formula  space group  functional  result
Y8IrGa2  C2/m  r2SCAN meta-GGA  second-order elastic constant C46 6.4 GPa
ordered K1.5Na0.5FeO4  #164  r2SCAN+U  second-order elastic constant C11 63.5 GPa; second-order elastic constant C12 22.0 GPa; second-order elastic constant C13 16.2 GPa; second-order elastic constant C33 80.3 GPa; second-order elastic constant C44 16.9 GPa; second-order elastic constant C14 -4.6 GPa
GaNi5Sc6  #65  r2SCAN meta-GGA  second-order elastic constant C44 50.2 GPa; second-order elastic constant C55 49.5 GPa; second-order elastic constant C66 37.8 GPa
Bi4Y2LaCa  #10  r2SCAN+rVV10  second-order elastic constant C11 78.5 GPa; second-order elastic constant C12 31.2 GPa; second-order elastic constant C13 43.0 GPa; second-order elastic constant C22 78.5 GPa; second-order elastic constant C23 44.2 GPa; second-order elastic constant C33 68.1 GPa
Au3YF12  #167  r2SCAN meta-GGA  second-order elastic constant C11 91.4 GPa; second-order elastic constant C12 37.4 GPa; second-order elastic constant C13 40.3 GPa; second-order elastic constant C33 48.9 GPa; second-order elastic constant C44 14.6 GPa; second-order elastic constant C14 7.3 GPa
Zr4GeC2Bi  #187  r2SCAN meta-GGA  second-order elastic constant C11 228 GPa; second-order elastic constant C12 91.7 GPa; second-order elastic constant C13 89.5 GPa; second-order elastic constant C33 229 GPa; second-order elastic constant C44 86.6 GPa
Rh2SrO4  #62  r2SCAN meta-GGA  second-order elastic constant C44 100 GPa; second-order elastic constant C55 68.2 GPa; second-order elastic constant C66 81.4 GPa
WSc3B7  #63  r2SCAN meta-GGA  second-order elastic constant C44 208 GPa; second-order elastic constant C55 225 GPa; second-order elastic constant C66 204 GPa